an extra O atom in amorphous Ru72B28, in one cell, at the highest saddle of the easiest endless path, with nearby atoms B 1.41, Ru 2.00, Ru 2.13, Ru 2.33, Ru 2.45 Å away, without zero-point energy | PBEsol on rescaled r2SCAN geometries (remark: not checked against measurements; for H in metallic glasses such barriers are mostly above the measured ones; a learned potential made the glass) | permeation activation energy (per atom, referenced to gas-phase triplet O₂) 1.00 eV | diffusion energy barrier 1.58 eV
one additional H atom incorporated in an amorphous Pd₈₀Si₂₀ matrix, highest transition state along the easiest infinite diffusion path in a single cell, Pd neighbor distances 1.70/1.70/1.70 Å, no ZPVE | r2SCAN meta-GGA (remark: this method missed its lab check on diffusion barriers; for H in metallic glasses such barriers are mostly above the measured ones; a learned potential made the glass) | energy barrier to permeation per permeating atom measured from gas-phase H₂ 0.19 eV | diffusion energy barrier 0.30 eV
one additional C atom incorporated in an amorphous TaN matrix, avg. over cells, w/o ZPE | PBEsol on rescaled r2SCAN geometries (remark: not checked against measurements; leaves out a cell with no converged saddle; for H in metallic glasses such barriers are mostly above the measured ones; a learned potential made the glass) | activation energy of permeation (per atom, from diamond) 3.32 eV
an extra F atom in amorphous TaN, in one cell, at the highest saddle of the easiest endless path, with nearby atoms Ta 2.07, N 2.21, N 2.22, N 2.22, Ta 2.22 Å away, without zero-point energy | PBEsol on rescaled r2SCAN geometries (remark: not checked against measurements; an unconverged hop may be higher; for H in metallic glasses such barriers are mostly above the measured ones; a learned potential made the glass) | energy barrier to permeation per permeating atom measured from gas-phase F₂ -0.91 eV | diffusion energy barrier 2.66 eV